r2SCAN+U run on TiNi24Sr23O72 [P1] (remark: the magnetic order is undecided) finished: net moment = 0.02 μB per atom
HSEsol run on MnSc7In8Se16 [C2/m] finished: computed band gap = 0.00 eV
HSE run on scandium dioxide [C2/m] finished: energy of formation = -3.01 eV per atom
r²SCAN run on Al4MgSc5 [P4/mmm] finished: density = 2.98 g/cm³, energy above competing phases = 20 meV/atom, cohesive energy = 4.01 eV/atom, states at Fermi level = 0.48 per eV per atom
r²SCAN run on Ni2MgLaGe2 [P-3m1] finished: energy of formation = -0.61 eV per atom
GW (G0W0@r2SCAN) run on Sc2TiO5 [Cmc21] finished: computed band gap = 5.53 eV
r²SCAN run on MgZr4C3 [R-3m] finished: bulk modulus = 124 GPa
r²SCAN run on Pd4KSe2 [Cmmm] finished: density = 7.21 g/cm³, energy above competing phases = 31 meV/atom, cohesive energy = 3.68 eV/atom, states at Fermi level = 0.72 per eV per atom
r2SCAN, against HSE06's band edges run on Bi3Se5O14F [P21], V_{O} defect finished: defect's donor level, below the conduction-band bottom = 2.86 eV, defect's deepest level, from the nearer band edge = 2.03 eV
r²SCAN run on LiMg24Ni7O32 [P4/mmm] finished: largest atomic moment = 1.57 μB, magnetisation = 0.02 T, lead of parallel spins over the best other order = -130 meV per magnetic atom
r2SCAN+rVV10 run on half-Heusler MgLiAs finished: binding energy of a hydrogen-like donor = 37.8 meV, orbital radius of a hydrogen-like donor = 17.0 Å, static permittivity that screens a point charge = 11.1
r²SCAN run on Fe4GeAs3 [Pm] finished: density = 7.76 g/cm³, energy above competing phases = 57 meV/atom, cohesive energy = 3.94 eV/atom, states at Fermi level = 0.49 per eV per atom
r²SCAN run on Ba5O4(101) slab [I4/m] finished: surface energy = 0.35 J/m²
r²SCAN run on Hf2MoTl [P4/mmm] finished: density = 13.51 g/cm³, energy above competing phases = -55 meV/atom, states at Fermi level = 0.52 per eV per atom
r²SCAN run on Zn3SeS2(010) slab [Cc] finished: ionization potential = 6.20 eV
DFT-LDA run on Sc5O2 [C2/m] finished: energy of formation = -1.92 eV per atom